First-principles data

LDA predicts that Pd3Ni in I4/mmm has a calculated band gap of 0.0 eV. HSE06+D3(BJ) gives an O_i[0] center in monoclinic TeSe2 in C2, #5 (Te-rich environment, 24 atoms per supercell) (remark: doubtful: it includes the strain energy of another functional's geometry) a defect formation energy of -0.1 eV. SCAN+rVV10 predicts that the (010) surface of Ag2TlAsS4 in I222 (13.6 Å film) (remark: doubtful: the cells may differ in a second way, such as a distortion that only some of them made, so their differences needn't come from the stated change) has a CBM depth below vacuum of 4.3 eV. GGA-PBEsol gives Sn substituting for Sc (site 3 of 4) in YSc4AlN6 in P3m1 (25% Sn) a calculated largest energy gap near the Fermi level of 0.656 eV and a calculated gap between the highest occupied and lowest unoccupied levels of 0.000 eV. r2SCAN+rVV10 predicts that a V_Sn[0] center (next to 6 Cu and 2 Ni) in rhombohedral AgCuNiSn in R-3m, #166 (32-atom host supercell, chemical potentials taken from the elemental phases) (remark: doubtful) has a defect formation energy of 0.6 eV. SCAN+rVV10 predicts that the (110) surface of TiFe2Rh in F-43m (4.2 Å film) (remark: doubtful: it includes the strain energy of another functional's geometry) has a surface energy γ of 2.5 J m⁻². GAM predicts that trigonal GaAl3N2P2 in P3m1, #156 (remark: doubtful: it includes the strain energy of another functional's geometry) has an E_f of 0.0 eV/atom. HISS+SOC predicts that a two-dimensional crystal of monoclinic NbSe2Br2 in C2/m, #12 (1-layer slab) has an electron band mass of 0.91 m0. HSE06 predicts that rhombohedral Ru2Ni2Cu3 in R3m, #160 has a calculated band gap of 0.0 eV. v2-sregTM predicts that body-centered cubic tungsten has an average DOS within approximately ±0.4 eV of the Fermi level of 0.448 states/eV per atom. r²SCAN gives LiAgAlGaS4 in I-4 an elastic-constant Debye temperature TD of 316.4 K. PBEsol+DMFT predicts that O substituting for B in FeNiB in Pnma (1 in 8) has a maximum long-time d-shell magnetic moment in the paramagnetic phase of 1.950 μB and a largest instantaneous d-shell magnetic moment of 2.410 μB. PBEsol+DMFT gives Mn substituting for In (site 2 of 2) in monoclinic InVO4 in C2/m (1 in 4) a maximum long-time d-shell magnetic moment in the paramagnetic phase of 3.860 μB and a largest instantaneous d-shell magnetic moment of 3.948 μB. HSE06 predicts that a V_Se[0] center (site 2 of 3) in a sheet of Hf2SSe3 (36-atom supercell) (remark: doubtful) has a net spin magnetisation per cell of 0.000 μB. PET-OMat-S (machine-learned potential) gives a Br_Se center (site 2 of 4) in triclinic FeSb2Se4 in P-1, #2 (1 out of 16) (remark: not the ground state; doubtful: the cells may differ in a second way, such as a distortion that only some of them made, so their differences needn't come from the stated change) a ΔE_sub of -0.8 eV. r²SCAN predicts that a Ni_i[0] center in monoclinic SrNiGe2 in P2/m, #10 (32-atom supercell) has an average DOS within approximately ±0.4 eV of the Fermi level of 0.416 states/eV per atom.